First-principles data

* Al5AsSb4 (space group R3m): DFT (PBEsol) formation energy -0.15 eV per atom
* WS2 (space group No. 194): PET-OMat-S+D3(BJ) (machine-learned potential) formation energy -0.95 eV per atom; vs measured: formation enthalpy = -62 kcal/mol (298 K)
* ScAlN2 (space group No. 141): rev-vdW-DF2 (remark: doubtful: it includes the strain energy of another functional's geometry) formation energy -1.67 eV per atom
* CdZn3S2Se2 (space group No. 156): DFT (r2SCAN) formation energy -0.87 eV per atom
* Ga2Te3 (space group No. 9): PET-OMAD-S (machine-learned potential) formation energy -0.27 eV per atom; vs measured: Ga2Te3 (α, F-43m): formation enthalpy = -239 kJ/mol
* YSc4N5 (space group No. 12): revPBE (remark: doubtful: it includes the strain energy of another functional's geometry) formation energy -1.92 eV per atom
* MgGeO3 (space group No. 12): DFT (PBE) formation energy -2.18 eV per atom; vs measured: MgGeO3 (phase not stated): formation enthalpy = -1208.3 kJ/mol (298 K)
* MgPt2Al (space group No. 4): PET-OMat-S (machine-learned potential) formation energy -0.89 eV per atom
* SnTiO4 (space group No. 47): MACE-MPA-0 (machine-learned potential) formation energy -2.47 eV per atom
* CrGe2SeS2 (space group No. 71): DFT (r2SCAN) formation energy -0.33 eV per atom
* Hf4AuCu (space group C2/m): PET-OMAD-S (machine-learned potential) formation energy -0.30 eV per atom
* Zr2Ti2VN5 (space group No. 44): SevenNet-l3i5 (machine-learned potential) formation energy -1.53 eV per atom